1. Al4PAsSb2 in P3m1: DFT-HSE06 theoretical smallest direct gap 0.916 eV